| Compound | Space group | System | Method | Mean radial shift ⟨Δr⟩ of the defect's first neighbours (negative if inward) [Å] | Largest displacement of a host atom [Å] |
|---|---|---|---|---|---|
| SnGe3Si2N8 | Pm, No. 6 | neutral N monovacancy (site 4 of 8), 28-site supercell | DFT (LDA) | -0.180 | 0.500 |
| TiSiC2 | P63mc, No. 186 | neutral C-on-Si antisite defect, 32-site supercell | DFT-PBEsol | -0.206 | 0.297 |
| zinc-blende GaBi | F-43m | neutral Bi vacancy, 32-atom cell | DFT-PBEsol | -0.853 | 0.853 |
| ZrHf4N5 | R-3m, No. 166 | neutral N monovacancy (site 1 of 3), 30-site supercell | DFT-PBEsol | 0.045 | 0.050 |
| SiGe | P3m1 | neutral Ge vacancy (site 1 of 6), 36-atom cell | DFT-PBEsol | -0.411 | 0.515 |
| Si | C2/m | neutral Si vacancy (site 3 of 4), 48-atom cell | DFT-PBE | -0.266 | 0.403 |
| TiWTaN3 | P3, No. 143 | neutral W-on-Ta antisite defect, 36-site supercell | DFT-PBEsol | -0.032 | 0.032 |
| AlGaIn3As5 | Cm, No. 8 | neutral In-on-As antisite defect (next to 3 Al and 1 In), 30-site supercell | DFT (r2SCAN) | 0.133 | 0.176 |
| Hg5CdTe6 | P1, No. 1 | neutral Hg monovacancy (site 1 of 3), 24-site supercell | DFT-PBEsol | -0.224 | 0.855 |
| NbTiZrN3 | Imm2, No. 44 | neutral Zr monovacancy, 30-site supercell | DFT-PBEsol | 0.019 | 0.175 |
| coesite (SiO2) | - | neutral O monovacancy (site 3 of 5), 24-site supercell | DFT (r2SCAN) | -0.213 | 0.220 |
| Pt6ZrCa | P4/mmm, No. 123 | neutral Ca monovacancy, 32-site supercell | DFT-PBE | -0.090 | 0.143 |